Calculated properties

## Nb2W2Ge3Si5 in Pmm2, Bi substituting for Ge (site 2 of 3), 1 in 6
DFT-PBEsol results
substitution energy: 2.43 eV

## β-AuTi3 in Pm-3n, cubic, Ir substitutional on Au, site fraction 1/8
WC results
remark: doubtful: it includes the strain energy of another functional's geometry
substitution energy: -0.79 eV

## O6SbSr2Tl in R-3, rhombohedral, Ge substitutional on Tl, site fraction 1/4
PET-OMAD-S (machine-learned potential) results
substitution energy: -2.38 eV

## SrIn5 in F-43m, Ag substituting for In (6-fold site), 1 in 20
MACE-MPA-0 (machine-learned potential) results
substitution energy: 0.04 eV

## Mo5Si3 in C2/c, Au substituting for Mo (6-fold site), 1 in 20
DFT-PBEsol results
substitution energy: 2.22 eV

## Cd4S3Se in Pmn21, Pb substituting for Cd (site 1 of 3), 1 in 16
hybrid DFT (HSE06) results
remark: doubtful: it includes the strain energy of another functional's geometry
substitution energy: 0.95 eV

## Ge7V10 in P-31m, trigonal, Sb substitutional on Ge (12-fold site), site fraction 1/14
MS0 results
remark: doubtful: it includes the strain energy of another functional's geometry
substitution energy: 1.19 eV

## α-BiFeO3, Li substitutional on Fe, site fraction 1/8
r2SCAN+rVV10 results
substitution energy: 0.92 eV

## Al5InP4Sb2 in P3m1, trigonal, Te substitutional on Sb (next to 1 Al and 3 In), site fraction 1/6
PET-MAD-S 1.6 (machine-learned potential) results
substitution energy: -0.37 eV

## AuCu2InSn4 in P-3m1, trigonal, Pt substitutional on Cu, site fraction 1/8
DFT (r2SCAN) results
substitution energy: -1.31 eV

## C in Fd-3m, cubic, substitutional Se atom, site fraction 1/54
DFT (r2SCAN) results
substitution energy: 14.75 eV

## As3CaRh4 in P4/mmm, tetragonal, Ge substitutional on As (8-fold site), site fraction 1/12
SCAN+rVV10 results
remark: doubtful: it includes the strain energy of another functional's geometry
substitution energy: -0.33 eV

## SnMoSe4, Cl substituting for Se (next to 2 Mo and 1 Sn) in a sheet, 1 in 24
SCAN+rVV10 results
remark: doubtful: it includes the strain energy of another functional's geometry
substitution energy: -0.93 eV

## MgNTi3 in R-3m, rhombohedral, Zr substitutional on Ti, site fraction 1/21
hybrid DFT (HSE06) results
substitution energy: 0.16 eV

## Ga4Se3Te in Pmn21, orthorhombic, Bi substitutional on Te, site fraction 1/4
HSE06+D3(BJ) results
remark: doubtful: it includes the strain energy of another functional's geometry
substitution energy: 1.70 eV

## Hf2Se6Sn, Pb substitutional on Sn in a sheet, site fraction 1/4
MACE-MPA-0 (machine-learned potential) results
substitution energy: 0.43 eV

## NbRh in P2/m, monoclinic, Hf substitutional on Nb (site 1 of 2), site fraction 1/12
hybrid DFT (HSE06) results
remark: doubtful: the cells may differ in a second way, such as a distortion that only some of them made, so their differences needn't come from the stated change
substitution energy: -1.26 eV

## Ge8SiSn5 in Cm, monoclinic, In substitutional on Sn (site 2 of 5), site fraction 1/15
r2SCAN+SOC results
remark: doubtful: it includes the strain energy of another functional's geometry
substitution energy: 0.23 eV

## As2GeTe4 in R-3m, rhombohedral, I substitutional on Te (6-fold site), site fraction 1/16
MACE-MPA-0 (machine-learned potential) results
remark: doubtful: it includes the strain energy of another functional's geometry
substitution energy: 0.04 eV

## L12 Co3Ta in Pm-3m, cubic, Na substitutional on Co, site fraction 1/24
MACE-MPA-0 (machine-learned potential) results
substitution energy: 3.97 eV

## Al2CuTi3 in P2/m, monoclinic, Ni substitutional on Cu, site fraction 1/4
DFT-PBEsol results
substitution energy: -0.38 eV

## NbW6Mo in Cmmm, Hf substituting for Nb, 1 in 4
DFT (r2SCAN) results
substitution energy: 0.36 eV

## Ca3Mg7Zn4 in C2/m, monoclinic, In substitutional on Mg (3-fold site), site fraction 1/21
r2SCAN+D3(BJ) results
substitution energy: -0.65 eV

## Al3P2Sb in I-4m2, tetragonal, Hg substitutional on Al (next to 2 P and 2 Sb), site fraction 1/15
DFT (r2SCAN) results
substitution energy: 1.57 eV

## Cu2In2Sb in C2/m, monoclinic, Ni substitutional on Cu, site fraction 1/12
PET-OMat-S (machine-learned potential) results
substitution energy: -0.27 eV

## Cu2GeS2Te in Imm2, orthorhombic, As substitutional on S, site fraction 1/10
hybrid DFT (HSE06) results
substitution energy: 1.69 eV

## PtZn7 in Fm-3m, Ga substituting for Pt, 1 in 4
GAM results
substitution energy: 1.40 eV

## CoPb3Zr5 in P63/mcm, hexagonal, Pt substitutional on Co, site fraction 1/4
DFT (r2SCAN) results
remark: doubtful: a missing or small moment may come from starting with too little spin, or none
substitution energy: -1.52 eV

## CdAs2 in I4122, Hf substituting for Cd, 1 in 8
hybrid DFT (HSE06) results
remark: doubtful: it includes the strain energy of another functional's geometry
substitution energy: 1.10 eV

## wurtz-stannite Cu2MgSe4Si, Rh substitutional on Si, site fraction 1/4
DFT-PBEsol results
substitution energy: 1.92 eV

## Au2InMg3 in Pmc21, orthorhombic, Zn substitutional on In, site fraction 1/4
hybrid DFT (HSE06) results
remark: doubtful
substitution energy: 0.12 eV

## TiAl3-type Pt3V, Ir substitutional on Pt (site 2 of 2), site fraction 1/24
DFT (r2SCAN) results
substitution energy: 0.38 eV